Q: What does GGA-PBEsol give for Ca2Ge [Fm-3m] (+1.5% biaxial strain in the (001) plane, other dimensions held)?
A: The calculated band gap is 0.5 eV.

Q: What does HSE give for Al2InN4Sc [Cm]?
A: The calculated band gap is 3.5 eV.

Q: What does BEEF-vdW give for Ga5LuZn [P4/mmm]?
A: The calculated band gap is 0.0 eV.

Q: What does M06-2X give for HgS2Zn [Pmn21] ((001) plane strained biaxially by -0.75%)?
A: The calculated band gap is 3.9 eV.

Task: estimate the HSE result for Y5AlSb6 [R3].
Answer: calculated band gap 0.0 eV

Q: What does HSE give for InNb6Sn [Pm-3] (uniaxial [001] strain of +1%)?
A: The calculated band gap is 0.0 eV.

Task: estimate the vdW-DF3-opt1 result for TaV2Ge6 [C222].
Answer: calculated band gap 0.0 eV

Q: What does r²SCAN give for Ti3Ta2NbMn3Ru3 [Cmm2]?
A: The calculated band gap is 0.0 eV.

Task: estimate the HSE result for MgSiO3 post-perovskite [Cmcm] (+2% uniaxial strain along [010]).
Answer: calculated band gap 6.8 eV
In the lab, unstrained MgSiO3 (enstatite, Pbca) shows a band gap of 8.8 eV (300 K, normal-incidence specular reflectance).

Q: What does HSE give for MoNb6Pd [I4/mmm]?
A: The calculated band gap is 0.0 eV.

Q: What does LDA give for S2SeTeZn4 [Pm] (uniaxial [100] strain of +0.8%)?
A: The calculated band gap is 0.8 eV.

Task: estimate the HSE result for Se3TeTiZr [P3m1].
Answer: calculated band gap 0.0 eV